Simulation summary

At the r2SCAN meta-GGA level, AgPd2O4 (silver palladium oxide) (space group C2/m) shows a largest spin moment within a sphere of 0.25 μB.
According to r2SCAN+U+rVV10, CsRbCoCl4 (space group P21/m) has a largest spin moment within a sphere of 2.56 μB.
According to r2SCAN+rVV10, Li3UTe4 (space group P2/c) has a largest spin moment within a sphere of 1.73 μB.
According to r2SCAN meta-GGA, Ti2Se (titanium selenide) (space group C2/m) has a largest spin moment within a sphere of 0.74 μB.